{"compound": "CsIBr", "space_group": "Cm", "method": "AM05", "heat of formation [eV/atom]": -1.24}
{"compound": "NbMo6", "space_group": "R-3", "system": "(10-10) surface, 3.4 Å film", "method": "HSE12s", "remark": "doubtful: it includes the strain energy of another functional's geometry", "E_surf [J m⁻²]": 3.37}
{"compound": "Pd3AuSn6", "space_group": "R-3m", "system": "(11-20) surface, 4.4 Å film", "method": "HSE06 hybrid DFT", "electron work function [eV]": 4.38}
{"compound": "HfTi3Zn8", "space_group": "P3m1", "system": "neutral Ti vacancy (next to 3 Hf, 1 Ti and 12 Zn), 36-atom cell", "method": "r2SCAN meta-GGA", "mean radial displacement of the defect's first coordination shell (positive outward) [Å]": 0.001, "largest atomic shift in the host crystal [Å]": 0.065}
{"compound": "PdCoTi4(110)", "space_group": "P4/mmm", "system": "8.5 Å film", "method": "r2SCAN+rVV10", "computed band gap [eV]": 0.00}
{"compound": "SnPb7S6Se2", "space_group": "P2/m", "system": "neutral lead vacancy (V_{Pb}) (site 5 of 5), 32-atom cell", "method": "r2SCAN+SOC", "computed ε(lowest unoccupied) − ε(highest occupied) [eV]": 0.000}
{"compound": "AlNbTiN(11-20)", "space_group": "P-6m2", "system": "4.5 Å film", "method": "HSE06 hybrid DFT", "remark": "doubtful: it includes the strain energy of another functional's geometry", "E_surf [J m⁻²]": 2.27}
{"compound": "ordered In0.5Ga0.5S0.125Se0.875", "space_group": "Cm", "system": "tin dopant on a gallium site (Sn_{Ga}) (site 1 of 4), 1 in 8", "method": "rVV10", "remark": "doubtful", "total magnetic moment per cell [μ_B]": 0.115, "highest spin magnetic moment among all atomic sites [μ_B]": 0.014}